First-principles data

Task: estimate the r2SCAN+rVV10 result for PuHI2 in R3m, No. 160.
Answer: formation enthalpy -1.22 eV/atom